Simulation summary

[r²SCAN] tetragonal YFeB (space group P4/nmm, No. 129), V_B^0, 24-atom simulation cell, with respect to the elemental phases (remark: doubtful: it includes the strain energy of another functional's geometry): defect formation energy = 1.94 eV